We ran AM05 on a neutral vacancy on the Ba sublattice in BBaPd₄ (Pnma) (24 atoms per supercell, pure elements as reference) (remark: doubtful: it includes the strain energy of another functional's geometry) and found that its formation energy E_f is 4.15 eV.
We ran vdW-DF-cx on a neutral vacancy on the S sublattice (next to 1 Cd and 3 Zn) in CdS₃Zn₂ (Imm2) (30 atoms per supercell, pure elements as reference) (remark: doubtful: it includes the strain energy of another functional's geometry) and found that its formation energy E_f is 3.56 eV.
When a neutral Al-on-Ta antisite (site 2 of 2) in AlMoN₂Ta₂ (P2₁/m) (24 atoms per supercell, pure elements as reference) is calculated with DFT (PBEsol), the formation energy E_f is 0.20 eV.
We ran r2SCAN meta-GGA on a neutral Ge-on-Sn antisite (next to 2 C) in C₅Ge₃Si₆Sn₂ (Pm) (32 atoms per supercell, pure elements as reference) and found that its formation energy E_f is -1.17 eV.
When a neutral Ca vacancy in CaZn4Ge3 (P4/mmm) (32-atom cell, from the pure elements) is calculated with r2SCAN meta-GGA, the formation energy E_f is 2.21 eV.
We ran r2SCAN meta-GGA on a neutral vacancy on the In sublattice (site 2 of 3) in Ga₄In₃Sb₇ (P1) (28 atoms per supercell, pure elements as reference) and found that its formation energy E_f is 2.54 eV.
We ran DFT (PBEsol) on a neutral Y-on-Ag antisite (site 1 of 3) in Ag₉Bi₂Y (C2/m) (36 atoms per supercell, pure elements as reference) and found that its formation energy E_f is -0.88 eV.
When a neutral Ca self-interstitial in AsCaMg₂P (P3m1) (30 atoms per supercell, pure elements as reference) is calculated with r2SCAN meta-GGA, the formation energy E_f is 2.52 eV.